r²SCAN predicts that the H interstitial paired with S at the P position in InP (charge 0, C3v symmetry, local vibrational mode: the highest of 4 found about its light atoms, mainly a stretch of In-H) (remark: the structure may be metastable in r2SCAN) has a fractional contribution of the defect's hydrogen atom to the kinetic energy of the mode of 0.99 and a vibration angle of the defect's H atom from a ⟨111⟩ direction of 0 deg. r²SCAN predicts that Ca on Ga's site next to Si on Ga's site in wurtzite GaN in P63mc (charge 0, C1 symmetry, local vibrational mode: the 7th highest of 9, in a phonon gap) has a fractional contribution of the defect's silicon atom to the kinetic energy of the mode of 0.39, a fraction of the mode's kinetic energy on one N atom 1.72 Å from the defect Si atom of 0.12, a fraction of the mode's kinetic energy on one N atom 1.80 Å from the defect Si atom of 0.07, a fraction of the mode's kinetic energy on a nearby Ga atom of 0.06, a fraction of the mode's kinetic energy on one N atom 1.79 Å from the defect Si atom of 0.06 and a fraction of the mode's kinetic energy on a nearby Ca atom of 0.04. r²SCAN predicts that Mg at the Si position paired with a C-on-Si antisite defect in 4H-SiC in P6_3mc (4H polytype, charge -2, C1 symmetry, local vibrational mode: the 4th highest of 4, mostly of atoms other than the defect's C, in a phonon gap) has a squared amplitude of the mode's normalized mass-weighted eigenvector on one C atom 1.71 Å from the defect's C of 0.34, a squared amplitude of the mode's normalized mass-weighted eigenvector on one C atom 1.70 Å from the defect's C of 0.30 and a fractional contribution of the defect's carbon atom to the kinetic energy of the mode of 0.06.